formula  space group  system  theory  remark  result
a-W₂₅O₇₅ (at.%)  -  Hᵢ defect  HSE06  this method failed its lab check; a learned potential made the glass; the carrier often lies away from the defect  CTL standard deviation across sites, (+1/0), relative to E_VBM 0.22 eV; CTL standard deviation across sites, (0/-1), relative to E_VBM 0.18 eV; CTL standard deviation across sites, (+1/-1), relative to E_VBM 0.17 eV
NiIr  Pmma, no. 51  -  r2SCAN  -  EFG asymmetry parameter η at the Ni site 0.09; Vzz at the Ir nucleus -6.81 ×10²¹ V/m²; EFG asymmetry parameter η at the Ir site 0.12
Mn₃AlO₆  P1̄, no. 2  -  r2SCAN+U  -  NN Al–O separation 1.78 Å; NN Mn–O separation 1.82 Å
Cd₄Te₃Se  R3m, no. 160  -  r2SCAN+rVV10  -  root-mean-square displacement of Cd along one axis at 298 K 0.163 Å; root-mean-square displacement of Te along one axis at 298 K 0.146 Å; root-mean-square displacement of Se along one axis at 298 K 0.135 Å
Ba₃Ir(CN)₃  P6₃/m, no. 176  temperature: 300 K  r2SCAN  -  lattice thermal conductivity at a grain size of 100 nm 1.5 W/(m K); heat-capacity-weighted mean anharmonic linewidth relative to frequency (%) 2.0
NaNiTc₂O₈  C2/m, no. 12  -  r2SCAN  -  spin-wave stiffness coefficient 460 meV Å²; A_exch 1.1 pJ/m
cinnabar (mercury(II) sulfide)  -  Hg vacancy migration, ion charge: 2, path: the easiest  r2SCAN+rVV10 on a learned potential's paths  -  barrier height for migration 0.58 eV
RbCuO  I4/mmm  holes  HSE06 with spin–orbit coupling  The holes are so heavy that they may hop rather than move in bands, which the calculation assumes  thermoelectric power at room temperature and a carrier density of 1e+18 cm⁻³ 750 μV/K; thermoelectric power at room temperature and a carrier density of 1e+19 cm⁻³ 552 μV/K; thermoelectric power at room temperature and a carrier density of 1e+20 cm⁻³ 353 μV/K; thermoelectric power at room temperature and a carrier density of 1e+21 cm⁻³ 148 μV/K
ZnGeAs₂ (zinc germanium diarsenide)  P4̄m2, no. 115  n-type carriers  HSE06 with spin–orbit coupling  -  thermoelectric power at 900 K and a carrier density of 1e+18 cm⁻³ -80 μV/K; thermoelectric power at 900 K and a carrier density of 1e+19 cm⁻³ -125 μV/K; thermoelectric power at 900 K and a carrier density of 1e+20 cm⁻³ -115 μV/K
Y₄RuAu  C2/c, no. 15  -  r2SCAN  -  Au quadrupolar coupling constant CQ (absolute value) 195 MHz; max. NQR freq. (Au) 110 MHz
NiPS₄  P1̄, no. 2  -  r2SCAN+rVV10 shifted to the HSE06 gap  -  n at 589 nm 2.21
CrNbO4  C2/m  -  r2SCAN with spin–orbit coupling  -  magnetocrystalline anisotropy coefficient 0.097 MJ/m³; magnetic anisotropy energy (MAE) 0.046 meV per magnetic atom